compound	space group	functional	result
Y4Se3S	Pm-3m	r2SCAN meta-GGA	V_zz at the Se nucleus -0.13 ×10²¹ V/m²; Se quadrupolar asymmetry parameter η_Q 0.00; V_zz at the S nucleus 0.00 ×10²¹ V/m²
MoCo2Si	No. 123	r2SCAN meta-GGA	V_zz at the Co nucleus -0.55 ×10²¹ V/m²; Co quadrupolar asymmetry parameter η_Q 0.00; modulus of the cobalt nuclear quadrupole coupling e²Qq/h 5.60 MHz; maximum cobalt nuclear quadrupole resonance (NQR) frequency 1.20 MHz; V_zz at the Mo nucleus 0.24 ×10²¹ V/m²; Mo quadrupolar asymmetry parameter η_Q 0.00
C6H12FeN8O8	No. 2	r2SCAN+rVV10	V_zz at the Fe nucleus 4.96 ×10²¹ V/m²; Fe quadrupolar asymmetry parameter η_Q 0.29
TaTi2La3O11	No. 26	r2SCAN meta-GGA	V_zz at the Ta nucleus -8.17 ×10²¹ V/m²; Ta quadrupolar asymmetry parameter η_Q 0.70; modulus of the tantalum nuclear quadrupole coupling e²Qq/h 627 MHz; maximum tantalum nuclear quadrupole resonance (NQR) frequency 127 MHz
RhCr2Ag2S6	No. 12	r2SCAN meta-GGA	V_zz at the Ag nucleus -20.8 ×10²¹ V/m²; Ag quadrupolar asymmetry parameter η_Q 0.01; V_zz at the Cr nucleus -1.78 ×10²¹ V/m²; Cr quadrupolar asymmetry parameter η_Q 0.66; modulus of the chromium nuclear quadrupole coupling e²Qq/h 6.44 MHz; maximum chromium nuclear quadrupole resonance (NQR) frequency 3.45 MHz
C10H6Br2	No. 62	r2SCAN+rVV10	V_zz at the Br nucleus 74.4 ×10²¹ V/m²; Br quadrupolar asymmetry parameter η_Q 0.06; modulus of the bromine nuclear quadrupole coupling e²Qq/h 556 MHz; maximum bromine nuclear quadrupole resonance (NQR) frequency 278 MHz
GaMg2SbO6	No. 146	r2SCAN meta-GGA	V_zz at the Ga nucleus 2.10 ×10²¹ V/m²; Ga quadrupolar asymmetry parameter η_Q 0.00; modulus of the gallium nuclear quadrupole coupling e²Qq/h 8.70 MHz; maximum gallium nuclear quadrupole resonance (NQR) frequency 4.35 MHz; V_zz at the Sb nucleus 1.51 ×10²¹ V/m²; Sb quadrupolar asymmetry parameter η_Q 0.00
BiAlNi2Hf2	No. 122	r2SCAN meta-GGA	V_zz at the Bi nucleus 8.26 ×10²¹ V/m²; Bi quadrupolar asymmetry parameter η_Q 0.00; modulus of the bismuth nuclear quadrupole coupling e²Qq/h 84.3 MHz; maximum bismuth nuclear quadrupole resonance (NQR) frequency 14.0 MHz
FeCu2SiS4	No. 121	r2SCAN meta-GGA	V_zz at the Si nucleus 0.20 ×10²¹ V/m²; Si quadrupolar asymmetry parameter η_Q 0.06; V_zz at the S nucleus 9.52 ×10²¹ V/m²; S quadrupolar asymmetry parameter η_Q 0.06; modulus of the sulfur nuclear quadrupole coupling e²Qq/h 16.0 MHz; maximum sulfur nuclear quadrupole resonance (NQR) frequency 7.99 MHz
Mn2CuF9	No. 12	r2SCAN+U	V_zz at the Cu nucleus 24.0 ×10²¹ V/m²; Cu quadrupolar asymmetry parameter η_Q 0.03; modulus of the copper nuclear quadrupole coupling e²Qq/h 128 MHz; maximum copper nuclear quadrupole resonance (NQR) frequency 63.8 MHz; V_zz at the Mn nucleus -4.04 ×10²¹ V/m²; Mn quadrupolar asymmetry parameter η_Q 0.02
Rb3LiTl2I6	C2/m	r2SCAN+rVV10	V_zz at the Li nucleus 0.014 ×10²¹ V/m²; Li quadrupolar asymmetry parameter η_Q 0.49; modulus of the lithium nuclear quadrupole coupling e²Qq/h 0.013 MHz; maximum lithium nuclear quadrupole resonance (NQR) frequency 0.007 MHz; V_zz at the Tl nucleus 3.09 ×10²¹ V/m²; Tl quadrupolar asymmetry parameter η_Q 0.13
ordered YIn0.8Al0.2	No. 123	r2SCAN meta-GGA	V_zz at the Al nucleus 0.10 ×10²¹ V/m²; Al quadrupolar asymmetry parameter η_Q 0.00; modulus of the aluminum nuclear quadrupole coupling e²Qq/h 0.371 MHz; maximum aluminum nuclear quadrupole resonance (NQR) frequency 0.111 MHz